Computed values

We ran r²SCAN on orthorhombic intermetallic NbGa₂ in Fddd and found that its cell volume per atom is 16.5 Å3/atom.

We ran r²SCAN on half-Heusler NbIrSn (spin polarisation off) and found that its cell volume per atom is 19.9 Å3/atom.

When orthorhombic intermetallic Sc₅Ir₂Ga₅ in Immm is calculated with r²SCAN, the cell volume per atom is 18.0 Å3/atom.

When Mg2NBr in Pna21 is calculated with r²SCAN, the cell volume per atom is 19.2 Å3/atom.

When hexagonal magnesium ruthenium silicide (MgRuSi) in P6̄2m is calculated with r²SCAN, the cell volume per atom is 14.5 Å3/atom.

We ran r²SCAN on Sc2OsSi2 in Pbam (no spin) and found that its cell volume per atom is 16.6 Å3/atom.

We ran r²SCAN on tetragonal rubidium sodium vanadium oxide (RbNa₂VO₄) in I4̄2m and found that its cell volume per atom is 15.6 Å3/atom.

We ran r²SCAN+rVV10 on tetragonal As3 In4 Se1 in I4̄2m and found that its cell volume per atom is 29.5 Å3/atom.

When trigonal molybdenum selenide (Mo₇Se₈) in P3₁ is calculated with r²SCAN, the cell volume per atom is 21.1 Å3/atom.

We ran r²SCAN+D4 on orthorhombic niobium sulfide (Nb₂S) in Cmcm and found that its cell volume per atom is 16.7 Å3/atom.

We ran r²SCAN on orthorhombic intermetallic WMo₂Ni₃Pd₃ in Pbcm and found that its cell volume per atom is 13.5 Å3/atom.

When rhombohedral Hg8 Mg7 S8 Se8 Tc1 in R3m is calculated with r²SCAN+rVV10, the cell volume per atom is 25.7 Å3/atom.

When orthorhombic Ag8 Cl48 Cu1 Rb15 Tb8 in Fmm2 is calculated with GGA-PBEsol, the cell volume per atom is 29.2 Å3/atom.

We ran HSE06+D3 on monoclinic yttrium bismuth oxide (YBiO₄) in P2₁/c and found that its cell volume per atom is 12.9 Å3/atom.

We ran r²SCAN on Ti12Pt2Au4C9 in C2/m and found that its cell volume per atom is 12.5 Å3/atom.

When monoclinic Cd2 Ga1 O14 Ta3 Tl2 in C2/m is calculated with r²SCAN+rVV10, the cell volume per atom is 12.3 Å3/atom.

When orthorhombic titanium gallium nitride (Ti₃GaN) in Cmcm is calculated with r²SCAN, the cell volume per atom is 13.5 Å3/atom.

When Hf2Ge2SbTe in P4/nmm is calculated with r²SCAN+rVV10, the cell volume per atom is 20.8 Å3/atom.

We ran r²SCAN on rhombohedral titanium rhenium silicide (Ti₃Re₂₃Si₃) in R3m and found that its cell volume per atom is 14.7 Å3/atom.

We ran HSE06+D3 on monoclinic cesium lithium copper telluride (Cs₈Li₅Cu₃Te₈) in Pm and found that its cell volume per atom is 33.4 Å3/atom.

When rhombohedral As1 Ca1 Ga1 Li1 S1 in R3̄m is calculated with r²SCAN, the cell volume per atom is 20.7 Å3/atom.

We ran HSE on monoclinic P2 S9 Si6 in C2 and found that its cell volume per atom is 21.1 Å3/atom.

We ran r²SCAN on K3InS3 in C2/m and found that its cell volume per atom is 31.0 Å3/atom.

When tetragonal Ge1 Si4 in I4₁/a is calculated with r²SCAN, the cell volume per atom is 20.6 Å3/atom.